Simulation summary

Formula	Case	Method	Remark	Result
isolated neutral Pd–La atom pair	lowest electronic state found, head-on collision, by centre-of-mass energy	scalar-relativistic CCSD(T)	not checked against measurements	minimum interatomic separation R<sub>min</sub> in a collision at 1000 eV 0.724 Å
an isolated pair of neutral Mn and Kr atoms	lowest electronic state found, head-on collision, by centre-of-mass energy	scalar-relativistic PBE0	not checked against measurements	minimum interatomic separation R<sub>min</sub> in a collision at 1 eV 2.418 Å; minimum interatomic separation R<sub>min</sub> in a collision at 3 eV 1.998 Å; minimum interatomic separation R<sub>min</sub> in a collision at 10 eV 1.641 Å; minimum interatomic separation R<sub>min</sub> in a collision at 30 eV 1.339 Å; minimum interatomic separation R<sub>min</sub> in a collision at 100 eV 1.041 Å; minimum interatomic separation R<sub>min</sub> in a collision at 300 eV 0.804 Å
isolated neutral Zn–Hf atom pair	lowest electronic state found, head-on collision, by centre-of-mass energy	scalar-relativistic Hartree-Fock	not checked against measurements; lacks spin-orbit coupling, which matters here	minimum interatomic separation R<sub>min</sub> in a collision at 1 eV 2.467 Å; minimum interatomic separation R<sub>min</sub> in a collision at 3 eV 2.090 Å; minimum interatomic separation R<sub>min</sub> in a collision at 10 eV 1.711 Å; minimum interatomic separation R<sub>min</sub> in a collision at 30 eV 1.394 Å; minimum interatomic separation R<sub>min</sub> in a collision at 100 eV 1.101 Å
isolated neutral Co–Zr atom pair	lowest electronic state found, head-on collision, by centre-of-mass energy	scalar-relativistic LDA	not checked against measurements	minimum interatomic separation R<sub>min</sub> in a collision at 1 eV 1.460 Å; minimum interatomic separation R<sub>min</sub> in a collision at 3 eV 1.423 Å; minimum interatomic separation R<sub>min</sub> in a collision at 10 eV 1.332 Å; minimum interatomic separation R<sub>min</sub> in a collision at 30 eV 1.190 Å; minimum interatomic separation R<sub>min</sub> in a collision at 100 eV 0.986 Å; minimum interatomic separation R<sub>min</sub> in a collision at 300 eV 0.792 Å
an isolated pair of neutral He and B atoms	lowest electronic state found, head-on collision, by centre-of-mass energy	scalar-relativistic MP2	not checked against measurements	minimum interatomic separation R<sub>min</sub> in a collision at 1000 eV 0.0921 Å
isolated neutral Mg–Al atom pair	lowest electronic state found, head-on collision, by centre-of-mass energy	scalar-relativistic MP2	not checked against measurements	minimum interatomic separation R<sub>min</sub> in a collision at 1 eV 2.160 Å; minimum interatomic separation R<sub>min</sub> in a collision at 3 eV 1.893 Å; minimum interatomic separation R<sub>min</sub> in a collision at 10 eV 1.481 Å; minimum interatomic separation R<sub>min</sub> in a collision at 30 eV 1.101 Å; minimum interatomic separation R<sub>min</sub> in a collision at 100 eV 0.801 Å; minimum interatomic separation R<sub>min</sub> in a collision at 300 eV 0.588 Å
isolated neutral Cu–Xe atom pair	lowest electronic state found, head-on collision, by centre-of-mass energy	scalar-relativistic LDA	not checked against measurements	minimum interatomic separation R<sub>min</sub> in a collision at 1000 eV 0.639 Å; minimum interatomic separation R<sub>min</sub> in a collision at 3000 eV 0.4574 Å
isolated neutral Br–La atom pair	lowest electronic state found, head-on collision, by centre-of-mass energy	scalar-relativistic PBE0	not checked against measurements	minimum interatomic separation R<sub>min</sub> in a collision at 1000 eV 0.689 Å; minimum interatomic separation R<sub>min</sub> in a collision at 3000 eV 0.4854 Å
isolated neutral Sr–Os atom pair	lowest electronic state found, head-on collision, by centre-of-mass energy	scalar-relativistic ωB97M-V	not checked against measurements; lacks spin-orbit coupling, which matters here	minimum interatomic separation R<sub>min</sub> in a collision at 1 eV 2.005 Å; minimum interatomic separation R<sub>min</sub> in a collision at 3 eV 1.859 Å; minimum interatomic separation R<sub>min</sub> in a collision at 10 eV 1.639 Å; minimum interatomic separation R<sub>min</sub> in a collision at 30 eV 1.425 Å; minimum interatomic separation R<sub>min</sub> in a collision at 100 eV 1.173 Å
isolated neutral Cl–Tc atom pair	lowest electronic state found, head-on collision, by centre-of-mass energy	scalar-relativistic PBE0	not checked against measurements	minimum interatomic separation R<sub>min</sub> in a collision at 1000 eV 0.550 Å; minimum interatomic separation R<sub>min</sub> in a collision at 3000 eV 0.3766 Å
isolated neutral Ni–Rb atom pair	lowest electronic state found, head-on collision, by centre-of-mass energy	scalar-relativistic r2SCAN	not checked against measurements	minimum interatomic separation R<sub>min</sub> in a collision at 1 eV 1.839 Å; minimum interatomic separation R<sub>min</sub> in a collision at 3 eV 1.680 Å; minimum interatomic separation R<sub>min</sub> in a collision at 10 eV 1.474 Å; minimum interatomic separation R<sub>min</sub> in a collision at 30 eV 1.259 Å; minimum interatomic separation R<sub>min</sub> in a collision at 100 eV 1.010 Å; minimum interatomic separation R<sub>min</sub> in a collision at 300 eV 0.800 Å
isolated neutral F–Al atom pair	lowest electronic state found, head-on collision, by centre-of-mass energy	scalar-relativistic LDA	not checked against measurements	minimum interatomic separation R<sub>min</sub> in a collision at 1000 eV 0.3219 Å; minimum interatomic separation R<sub>min</sub> in a collision at 3000 eV 0.1914 Å
isolated neutral Mg–Zr atom pair	lowest electronic state found, head-on collision, by centre-of-mass energy	scalar-relativistic CCSD(T)	not checked against measurements	minimum interatomic separation R<sub>min</sub> in a collision at 3 eV 2.041 Å; minimum interatomic separation R<sub>min</sub> in a collision at 10 eV 1.626 Å; minimum interatomic separation R<sub>min</sub> in a collision at 30 eV 1.317 Å; minimum interatomic separation R<sub>min</sub> in a collision at 100 eV 0.995 Å; minimum interatomic separation R<sub>min</sub> in a collision at 300 eV 0.717 Å; minimum interatomic separation R<sub>min</sub> in a collision at 1000 eV 0.4981 Å
isolated neutral Ti–Ge atom pair	lowest electronic state found, head-on collision, by centre-of-mass energy	scalar-relativistic MP2	not checked against measurements; less sure, as one determinant describes the pair poorly	minimum interatomic separation R<sub>min</sub> in a collision at 30 eV 1.273 Å
isolated neutral Ne–Zn atom pair	lowest electronic state found, head-on collision, by centre-of-mass energy	scalar-relativistic r2SCAN	not checked against measurements	minimum interatomic separation R<sub>min</sub> in a collision at 1 eV 1.963 Å; minimum interatomic separation R<sub>min</sub> in a collision at 3 eV 1.632 Å; minimum interatomic separation R<sub>min</sub> in a collision at 10 eV 1.330 Å; minimum interatomic separation R<sub>min</sub> in a collision at 30 eV 1.094 Å; minimum interatomic separation R<sub>min</sub> in a collision at 100 eV 0.852 Å; minimum interatomic separation R<sub>min</sub> in a collision at 300 eV 0.622 Å
isolated neutral Sr–Te atom pair	lowest electronic state found, head-on collision, by centre-of-mass energy	scalar-relativistic ωB97M-V	not checked against measurements	minimum interatomic separation R<sub>min</sub> in a collision at 1 eV 2.197 Å; minimum interatomic separation R<sub>min</sub> in a collision at 3 eV 2.092 Å; minimum interatomic separation R<sub>min</sub> in a collision at 10 eV 1.874 Å; minimum interatomic separation R<sub>min</sub> in a collision at 30 eV 1.583 Å; minimum interatomic separation R<sub>min</sub> in a collision at 100 eV 1.248 Å; minimum interatomic separation R<sub>min</sub> in a collision at 300 eV 0.956 Å
isolated neutral Cl–Os atom pair	lowest electronic state found, head-on collision, by centre-of-mass energy	scalar-relativistic ωB97M-V	not checked against measurements	minimum interatomic separation R<sub>min</sub> in a collision at 300 eV 0.830 Å; minimum interatomic separation R<sub>min</sub> in a collision at 1000 eV 0.596 Å; minimum interatomic separation R<sub>min</sub> in a collision at 3000 eV 0.421 Å
an isolated pair of neutral P and Ti atoms	lowest electronic state found, head-on collision, by centre-of-mass energy	scalar-relativistic PBE0	not checked against measurements	minimum interatomic separation R<sub>min</sub> in a collision at 1000 eV 0.4469 Å; minimum interatomic separation R<sub>min</sub> in a collision at 3000 eV 0.2918 Å
isolated neutral Ar–Ga atom pair	lowest electronic state found, head-on collision, by centre-of-mass energy	scalar-relativistic LDA	not checked against measurements	minimum interatomic separation R<sub>min</sub> in a collision at 1000 eV 0.512 Å; minimum interatomic separation R<sub>min</sub> in a collision at 3000 eV 0.3403 Å
isolated neutral Ru–Bi atom pair	lowest electronic state found, head-on collision, by centre-of-mass energy	scalar-relativistic LDA	not checked against measurements; lacks spin-orbit coupling, which matters here	minimum interatomic separation R<sub>min</sub> in a collision at 1 eV 1.914 Å; minimum interatomic separation R<sub>min</sub> in a collision at 3 eV 1.855 Å; minimum interatomic separation R<sub>min</sub> in a collision at 10 eV 1.717 Å; minimum interatomic separation R<sub>min</sub> in a collision at 30 eV 1.522 Å; minimum interatomic separation R<sub>min</sub> in a collision at 100 eV 1.260 Å
isolated neutral K–Pd atom pair	lowest electronic state found, head-on collision, by centre-of-mass energy	scalar-relativistic LDA	not checked against measurements	minimum interatomic separation R<sub>min</sub> in a collision at 1000 eV 0.578 Å; minimum interatomic separation R<sub>min</sub> in a collision at 3000 eV 0.3947 Å
isolated neutral C–Cu atom pair	lowest electronic state found, head-on collision, by centre-of-mass energy	scalar-relativistic PBE0	not checked against measurements	minimum interatomic separation R<sub>min</sub> in a collision at 1000 eV 0.3472 Å; minimum interatomic separation R<sub>min</sub> in a collision at 3000 eV 0.2144 Å
isolated neutral Zn–Re atom pair	lowest electronic state found, head-on collision, by centre-of-mass energy	scalar-relativistic CCSD(T)	not checked against measurements; lacks spin-orbit coupling, which matters here; less sure, as one determinant describes the pair poorly	minimum interatomic separation R<sub>min</sub> in a collision at 30 eV 1.395 Å
an isolated pair of neutral Rh and Lu atoms	lowest electronic state found, head-on collision, by centre-of-mass energy	scalar-relativistic CCSD(T)	not checked against measurements; less sure, as one determinant describes the pair poorly	minimum interatomic separation R<sub>min</sub> in a collision at 1 eV 1.683 Å; minimum interatomic separation R<sub>min</sub> in a collision at 3 eV 1.637 Å; minimum interatomic separation R<sub>min</sub> in a collision at 10 eV 1.527 Å; minimum interatomic separation R<sub>min</sub> in a collision at 30 eV 1.365 Å; minimum interatomic separation R<sub>min</sub> in a collision at 100 eV 1.143 Å; minimum interatomic separation R<sub>min</sub> in a collision at 300 eV 0.932 Å
isolated neutral Ba–Hg atom pair	lowest electronic state found, head-on collision, by centre-of-mass energy	scalar-relativistic r2SCAN	not checked against measurements	minimum interatomic separation R<sub>min</sub> in a collision at 1000 eV 0.785 Å; minimum interatomic separation R<sub>min</sub> in a collision at 3000 eV 0.577 Å
an isolated pair of neutral O and V atoms	lowest electronic state found, head-on collision, by centre-of-mass energy	scalar-relativistic Hartree-Fock	not checked against measurements	minimum interatomic separation R<sub>min</sub> in a collision at 1000 eV 0.3661 Å; minimum interatomic separation R<sub>min</sub> in a collision at 3000 eV 0.226 Å
isolated neutral Li–Si atom pair	lowest electronic state found, head-on collision, by centre-of-mass energy	scalar-relativistic MP2	not checked against measurements	minimum interatomic separation R<sub>min</sub> in a collision at 1 eV 1.624 Å; minimum interatomic separation R<sub>min</sub> in a collision at 3 eV 1.480 Å; minimum interatomic separation R<sub>min</sub> in a collision at 10 eV 1.153 Å; minimum interatomic separation R<sub>min</sub> in a collision at 30 eV 0.837 Å; minimum interatomic separation R<sub>min</sub> in a collision at 100 eV 0.582 Å; minimum interatomic separation R<sub>min</sub> in a collision at 300 eV 0.3865 Å
isolated Cs⁰–Cs⁰ atom pair	lowest electronic state found, head-on collision, by centre-of-mass energy	scalar-relativistic LDA	not checked against measurements	minimum interatomic separation R<sub>min</sub> in a collision at 1 eV 2.820 Å; minimum interatomic separation R<sub>min</sub> in a collision at 3 eV 2.500 Å; minimum interatomic separation R<sub>min</sub> in a collision at 10 eV 2.125 Å; minimum interatomic separation R<sub>min</sub> in a collision at 30 eV 1.774 Å; minimum interatomic separation R<sub>min</sub> in a collision at 100 eV 1.382 Å; minimum interatomic separation R<sub>min</sub> in a collision at 300 eV 1.045 Å
isolated neutral O–Pt atom pair	lowest electronic state found, head-on collision, by centre-of-mass energy	scalar-relativistic CCSD(T)	not checked against measurements; lacks spin-orbit coupling, which matters here	minimum interatomic separation R<sub>min</sub> in a collision at 1 eV 1.382 Å; minimum interatomic separation R<sub>min</sub> in a collision at 3 eV 1.339 Å; minimum interatomic separation R<sub>min</sub> in a collision at 10 eV 1.241 Å; minimum interatomic separation R<sub>min</sub> in a collision at 30 eV 1.094 Å; minimum interatomic separation R<sub>min</sub> in a collision at 100 eV 0.885 Å
an isolated pair of neutral O and Sr atoms	lowest electronic state found, head-on collision, by centre-of-mass energy	scalar-relativistic r2SCAN	not checked against measurements	minimum interatomic separation R<sub>min</sub> in a collision at 1000 eV 0.4274 Å; minimum interatomic separation R<sub>min</sub> in a collision at 3000 eV 0.2773 Å
isolated neutral Na–Pt atom pair	lowest electronic state found, head-on collision, by centre-of-mass energy	scalar-relativistic PBE0	not checked against measurements; lacks spin-orbit coupling, which matters here	minimum interatomic separation R<sub>min</sub> in a collision at 1 eV 1.852 Å; minimum interatomic separation R<sub>min</sub> in a collision at 3 eV 1.718 Å; minimum interatomic separation R<sub>min</sub> in a collision at 10 eV 1.491 Å; minimum interatomic separation R<sub>min</sub> in a collision at 30 eV 1.260 Å; minimum interatomic separation R<sub>min</sub> in a collision at 100 eV 0.998 Å
isolated neutral Ti–Tc atom pair	lowest electronic state found, head-on collision, by centre-of-mass energy	scalar-relativistic MP2	not checked against measurements	minimum interatomic separation R<sub>min</sub> in a collision at 100 eV 0.992 Å; minimum interatomic separation R<sub>min</sub> in a collision at 1000 eV 0.584 Å; minimum interatomic separation R<sub>min</sub> in a collision at 3000 eV 0.4018 Å